DFT results

With r2SCAN, we obtain for Mn3Al4 (No. 12) a 46 component of the elastic stiffness tensor in Voigt notation of -0.1 GPa.